DFT results

r2SCAN+rVV10//rev-vdW-DF2 predicts that splitting of Mo(CH3)I3* into co-products MoI3* and CH3* on the (110) face of molybdenum (remark: this method puts whole depositions too far uphill; a bond is so stretched that an adsorbate may be little more than its pieces) has an energy change of the surface reaction, each species adsorbed on its own of -0.54 eV.

RPBE//rev-vdW-DF2 gives loss of one H atom from adsorbed SiH3Cl to the surface, forming SiH2Cl* and H*, on Si-terminated Mo3Si(110) (remark: not checked against measurements) an energy change of the surface reaction, each species adsorbed on its own of 0.29 eV.

RPBE//r2SCAN+rVV10 predicts that the etch step (*Ge)GeBr3 → *GeBr + GeBr2(g) (GeBr2 leaving; once the site has reacted with 2 Br2) on (2×1) Ge(100) with one bromine atom chemisorbed on each atom of the surface dimers (1.28 nm² slab model) (remark: not checked against measurements; includes the strain of a crowded layer; may include the relief of strain in an etched pit; other bonds change too) has a reaction energy (to the adsorbed products, before desorption) of -1.60 eV.

r2SCAN+rVV10//rev-vdW-DF2 gives loss of one Cl atom from adsorbed Al(CH3)3Cl to the surface, forming Al(CH3)3* and Cl*, on Al-terminated Al3Ti(110) (remark: this method puts whole depositions too far uphill) an energy change of the surface reaction, each species adsorbed on its own of -0.37 eV.